Calculated properties

We ran r2SCAN-D4//ωB97X-D3(BJ) on the exit-channel complex of the gas-phase NbBr5 + CH3 → NbBr4 + CH3Br abstraction (in the doublet electronic state) (remark: not checked against measurements) and found that its enthalpy at 298 K relative to the separated reactants is -73.9 kJ/mol.
When a Si monovacancy in hafnon (HfSiO4) (overall spin moment 4 μB when the defect charge is +2, 3 μB when it is +1, metastable arrangement when it is +1) is calculated with r2SCAN (remark: the same atoms are lower as another defect; such energies were too low in their lab check), the vertical emission energy if radiative (electron capture at charge +2) is 4.75 eV and the vertical photoionization energy (hole release from charge +2) is 1.24 eV.
When Pt2Ga (Pmma) (structure optimized with r2SCAN, axes chosen so that a > c > b) is calculated with PBEsol + Boltzmann transport with a constant mean free path (remark: the same calculation in r2SCAN missed its lab check), the apparent carrier density from the size of the mean Hall coefficient at 295 K is 0.494 ×10²² cm⁻³ and the Hall mobility at 295 K per nm of mean free path is 2.24 cm²/(V s).
When an N atom (bonded to 2 C and Ti; one of 2 alike) of intact adsorbed Ti(NMe2)4 on Ru(0001), with a quarter layer of O in hcp hollows (2×2) (coverage 0.99 per nm²) is calculated with r2SCAN+rVV10, the shortest bond length N-C is 1.44 Å, the longest bond length N-C is 1.45 Å, the bond length N-Ti is 1.90 Å and the height above the adsorbate-free surface's top heavy atom is 2.6 Å.
When a pair made of a Mg atom occupying a Hf lattice site and an interstitial H atom in m-HfO2 (charge 0, spin 1/2, about C1 symmetry, nucleus: Hf with 7 O at 2.06 to 2.17 Å, 2.06 Å from the atom with the most spin) is calculated with PBEsol on HSE06 geometries (remark: this charge is never the stable one), the net spin on the atom (in its Voronoi cell) is -0.013 electrons.
We ran LDA + Landauer transport on Mn at the Σ3 (111)[1-10] STGB in bcc Mo (substitutional solute on the Mo site, 5.82 atoms nm⁻²) (remark: the same calculation in r2SCAN missed its lab check on pure metals' clean boundaries; the functionals differ widely on the added resistance; what a magnetic solute adds depends strongly on the functional; the functionals differ on the solute's moment; may not be converged; its magnetic state is unsure) and found that its specific resistance added to the clean boundary's is 0.332 fΩ m², its specific resistance is 1.09 fΩ m², its mean electron reflection probability is 58.0 % and its Landauer conductance per area is 0.5320 ×10¹⁵ S/m².
We ran ωB97M-V/C-PCM//B3LYP-D4 on aqueous Ge-Si scission with HF2⁻ as the etching species (Ge(SiH3)(OH)2-SiH3 cluster for SiGe) (1 further explicit water, etchant at 1 mol/L, associative path) (remark: this method missed its lab check; the change with temperature is unreliable; rough, as its top isn't a saddle; with so few waters the separated reactants lie too high, so the etchant seems too reactive; ωB97M-V's barriers for Ge and SiGe are far above those from measured etch rates) and found that its log10 of the Eyring rate per bond in s⁻¹ (80 °C, 1 mol/L of etchant) is -7.0.
We ran rev-vdW-DF2 on the conversion of adsorbed NH3 and adsorbed oxygen into adsorbed NH2 and adsorbed OH on W(110) (remark: not checked against measurements) and found that its reaction energy (each species adsorbed separately) is 0.41 eV.
When a pair made of an As atom occupying a N lattice site and a Ga monovacancy in wurtzite GaN (total magnetic moment 0 μB for q = -1 and 1 μB for q = -2) is calculated with r2SCAN + one-dimensional multiphonon theory with HSE06 coupling (remark: the same atoms are lower as another defect; one charge is never the lowest (negative U); other routes probably dominate; such values missed their lab check badly, and real capture can be far faster), the direct multiphonon capture cross-section at 300 K (hole capture at charge -2) is 1.2e-23 cm².
We ran PBEsol on the layered Ruddlesden-Popper perovskite Sr3Ti2O7 ((001) film clamped to the lattice of SrMoO3, space group Cmc21, the ideal Ruddlesden-Popper cell's axes a ≤ b, single domain at 0 K and fixed strain) (remark: the same calculation in r2SCAN+rVV10 missed its lab check; functionals give different space groups; the cell is polar, so this may be a frozen ferroelectric's response) and found that its permittivity between fields of ±1 MV/cm (normal to the film) is 25.2, its polarization induced by 1 MV/cm (normal to the film) is 2.14 μC/cm² and its energy density stored at 1 MV/cm (normal to the film) is 1.07 J/cm³.
When a neutral Te atom on P's site in H-covered 2×2 InP(001) surface (one hydrogen bonded to each dimer, in-plane cell area 1.39 nm²) is calculated with HSE06-D3(BJ)//r2SCAN+rVV10 (remark: r2SCAN+rVV10 missed its lab check; the dopant has lost some of that site's bonds), the segregation energy from the ninth atomic layer to the top atomic layer (a threefold site next to one anion) (negative if favourable) is -1.06 eV.
When SiI3 surface species on an MoSi2(112) slab (tetragonal, Si-terminated) is calculated with r2SCAN+rVV10//rev-vdW-DF2 (remark: the same calculation in rev-vdW-DF2 missed its lab check), the formation energy (against HI(g), SiH4(g) and H2(g)) is -3.71 eV.